According to TM, orthorhombic ordered Cd0.5Mg0.5Se (space group Cmc2_1) has a hole eff. mass (directional harmonic avg.) of 0.469 m0.

At the rVV10 level, cubic xenon (space group Im-3m) (remark: doubtful) shows a hole eff. mass (directional harmonic avg.) of 1.182 m0.

At the MGGAC level, triclinic C18H16Cl2N4O2Te2 (space group P-1) shows a hole eff. mass (directional harmonic avg.) of 2.785 m0.

At the r²SCAN level, tetragonal Ta2Y3N5O2 (space group I4/mmm) (at 15 GPa) shows a hole eff. mass (directional harmonic avg.) of 0.238 m0.

According to r²SCAN, tetragonal TaCrSr2O6 (space group P4/mbm) (remark: not the ground state; doubtful) has a hole eff. mass (directional harmonic avg.) of 2.761 m0.

At the r²SCAN level, rhombohedral BaP2HfO6 (space group R-3) shows a hole eff. mass (directional harmonic avg.) of 0.823 m0, a Hill-averaged shear modulus GH of 40.91 GPa, a Young's modulus E in the Hill approximation of 102.1 GPa, an elastic stiffness constant C11 of 138.0 GPa and an elastic stiffness constant C12 of 21.16 GPa.

At the rVV10 level, C4H8N2O2Se (space group P-1) (-1% biaxial strain in the (010) plane) (remark: doubtful) shows a hole eff. mass (directional harmonic avg.) of 3.140 m0.

At the rSCAN level, rhombohedral BiYMg2O6 (space group R3) (remark: doubtful) shows a hole eff. mass (directional harmonic avg.) of 3.695 m0.

At the r²SCAN level, trigonal CoZnRbH6 (space group P312) shows a hole eff. mass (directional harmonic avg.) of 2.078 m0, a Hill-averaged shear modulus GH of 19.38 GPa, a Young's modulus E in the Hill approximation of 50.16 GPa, an elastic stiffness constant C11 of 92.52 GPa and an elastic stiffness constant C12 of 34.72 GPa.

At the optPBE-vdW level, tetragonal InLi2BS4 (space group I-4) (remark: doubtful) shows a hole eff. mass (directional harmonic avg.) of 1.250 m0.

As measured, unstrained ZnTe (zinc blende, F-43m) has a hole mass of 0.6 m_e (single value). According to HLE17, hexagonal zinc telluride (space group P6_422) (-2.4% biaxial strain in the (11-20) plane) has a hole eff. mass (directional harmonic avg.) of 0.186 m0.

According to r²SCAN, orthorhombic ordered Cs2CaCl2I0.5Br1.5 (space group Amm2) (-0.5% uniaxial strain along [010]) (remark: doubtful) has a hole eff. mass (directional harmonic avg.) of 1.870 m0.

According to PBEsol, trigonal SrNa2Se2 (space group P-3m1) has a hole eff. mass (directional harmonic avg.) of 1.285 m0.

According to LDA, tetragonal TlNa2PS4 (space group I-42m) (remark: doubtful) has a hole eff. mass (directional harmonic avg.) of 0.670 m0.

At the PBEsol level, triclinic ordered CoPTe0.625Se0.375 (space group P1) (remark: doubtful: the gap is so narrow that the bands may be inverted) shows a hole eff. mass (directional harmonic avg.) of 0.483 m0.

According to optB88-vdW, Hf3ZrS8 (space group R-3m) (+3.6% uniaxial strain along [1-100], other dimensions held) has a hole eff. mass (directional harmonic avg.) of 0.869 m0.

According to HLE17, MgPb4SSe4 (space group I4/m) has a hole eff. mass (directional harmonic avg.) of 0.307 m0.

According to PBEsol, trigonal tin carbide (space group P3m1) has a hole eff. mass (directional harmonic avg.) of 0.215 m0.

According to r2SCAN+D3(BJ), monoclinic C22H12S2 (space group P2_1) has a hole eff. mass (directional harmonic avg.) of 1.684 m0.

According to PBEsol, KRb5Ag2Br4 (space group C2/m) (-1.5% uniaxial strain along [100]) (remark: doubtful) has a hole eff. mass (directional harmonic avg.) of 1.448 m0.

At the rev-vdW-DF2 level, Ge4SSe3 (space group Pm) (-2% uniaxial strain along [010]) shows a hole eff. mass (directional harmonic avg.) of 0.357 m0, a strain energy of 1.522 meV per atom and a tension-positive uniaxial stress of -1.083 GPa.

At the PBEsol level, triclinic ordered Al0.75Ga0.25PS3Se (space group P1) (+1% biaxial strain in the (001) plane, other dimensions held) shows a hole eff. mass (directional harmonic avg.) of 0.819 m0, a strain energy of 0.721 meV per atom and a ⟨σ∥⟩ (tension positive) of 0.593 GPa.

According to GLLB-SC, tetragonal potassium niobate (-2% biaxial strain in the (110) plane) (remark: doubtful) has a hole eff. mass (directional harmonic avg.) of 1.802 m0.

According to GLLB-SC, Al3N2As (space group Cmc21) has a hole eff. mass (directional harmonic avg.) of 1.023 m0.